First-principles data

rev-vdW-DF2 run on PdS2Cl6 in P-1 finished: net magnetic moment μ = 0.00 Bohr magnetons per atom
r2SCAN run on Co7Pt intermetallic in Fm-3m finished: V/N = 11.6 Å^3/atom